r2SCAN+rVV10 run on monolayer SnSe (SnS type), at -2% biaxial strain, uniform polarization reversal at fixed lattice, s is the path length over all atoms (remark: not checked against measurements) finished: polar displacement of the metal atoms along the armchair direction at s = 0.08 Å = 0.26 Å, polar displacement of the metal atoms along the armchair direction at s = 0.15 Å = 0.21 Å, polar displacement of the metal atoms along the armchair direction at s = 0.23 Å = 0.15 Å, polar displacement of the metal atoms along the armchair direction at s = 0.31 Å = 0.08 Å, polar displacement of the metal atoms along the armchair direction at s = 0.39 Å = 0.00 Å
ωB97M-V//ωB97X-D3(BJ) run on HfCl2⁺ formation from gaseous HfCl2I⁺ by neutral loss of I (remark: not checked against measurements) finished: dissociation energy at 0 K = 3.45 eV
harmonic transition-state theory on optB88-vdW//rev-vdW-DF2 run on reaction Me-amd* + HI* → HMe-amd* + I* on Ru(0001), HMe-amd: N,N'-dimethylacetamidine, Me-amd: N,N'-dimethylacetamidinate (remark: the same calculation in rev-vdW-DF2 missed its lab check on barriers) finished: common logarithm of the rate constant of the forward reaction in s⁻¹ per site, at 200 °C and unit coverages = 8.9, common logarithm of the rate constant of the forward reaction in s⁻¹ per site, at 300 °C and unit coverages = 9.3, common logarithm of the rate constant of the forward reaction in s⁻¹ per site, at 400 °C and unit coverages = 9.6, log10 of the reverse rate coefficient in s⁻¹ per surface site at 300 °C, for unit coverages of the reacting species = -4.4
transition-state theory on HSE06-D3(BJ)//r2SCAN+rVV10 run on a-HfO2 with an OH site density of 6.7 sites/nm², reaction O-H* + HfCp(NMe2)3 → O-Hf(C5H5)(NMe2)2* + HNMe2 (HfCp(NMe2)3 = (cyclopentadienyl)tris(dimethylamido)hafnium) at a full inhibitor layer of ethanol (bound by EtOH + OH* → C2H5O* + H2O; 5.9 per nm²), less one molecule per cell,, surface cell area 1.19 nm², p = 10 Pa (remark: not checked against measurements; one patch of a glass that a learned potential made; with estimated vibrations) finished: log10 of the net turnover frequency in s⁻¹ at 150 °C, neglecting competing reactions = -24.4, log10 of the net turnover frequency in s⁻¹ at 250 °C, neglecting competing reactions = -21.1, log10 of the net turnover frequency in s⁻¹ at 350 °C, neglecting competing reactions = -18.9